First-principles data

Crystal	Space group	System	Functional	Remark	Result
Fe5 Ir1 Pt2	I4/mmm, #139	iridium-193 Mössbauer spectra	r2SCAN	-	quadrupole splitting (Ir) 0.55 mm/s; field gradient Vzz (Ir) 3.56 ×10²¹ V/m²; field gradient's asymmetry (Ir) 0.00
Al2 Cu2 Ir1 Pd1 Ti2	P-4m2, #115	iridium-193 Mössbauer spectra	r2SCAN	-	quadrupole splitting (Ir) 0.34 mm/s; field gradient Vzz (Ir) 2.22 ×10²¹ V/m²; field gradient's asymmetry (Ir) 0.00
Fe2 O13 Ru2 Sr8	C2/m, #12	-	r2SCAN	-	Neel temperature 120 K
Bi1 In9 Sn2	P4/mmm, #123	-	r2SCAN	-	energy above hull 87 meV/atom
amorphous Te77Sb12In11	-	-	r2SCAN with HSE06's shift	-	calculated Tauc gap 0.849 eV; refractive index at 1550 nm 4.164
Cd1 Pd2 Sm2	P4/mbm, #127	-	r2SCAN	-	energy of formation -0.81 eV/atom
C-type lutetium pyrosilicate	-	hole transport	HSE06 + SOC	-	Seebeck coefficient at 300 K (doping 1e+18 per cm³) 685 μV/K; Seebeck coefficient at 300 K (doping 1e+19 per cm³) 487 μV/K; Seebeck coefficient at 300 K (doping 1e+20 per cm³) 294 μV/K; Seebeck coefficient at 300 K (doping 1e+21 per cm³) 132 μV/K
Au2 Pt4 Si7	C2/m, #12	gold-197 Mössbauer spectra	r2SCAN	-	quadrupole splitting (Au) 1.51 mm/s; field gradient Vzz (Au) 12.7 ×10²¹ V/m²; field gradient's asymmetry (Au) 0.88
Ba3 La1 O9 Ti2	P-3m1, #164	-	HSE06	-	calculated band gap 0.22 eV
Ra2In2O5	Ima2	interstitial In, in the growth that favours it most	r2SCAN with HSE06 band edges	further charges may be stable	formation energy with Fermi level at valence band top (charge +1) 0.56 eV
Mn1 Ni5 Rh4	C2/m, #12	-	r2SCAN + SOC	-	orbital moments (spins along [0.17 0 1], Mn) 0.019 μB; orbital moments (spins along b, Mn) 0.021 μB
C6H12Cl4Hg2N4	Fddd, #70	-	r2SCAN+rVV10	-	field gradient Vzz (Hg) -40.9 ×10²¹ V/m²; field gradient's asymmetry (Hg) 0.03; quadrupole coupling size (Hg) 382 MHz; highest NQR line (Hg) 191 MHz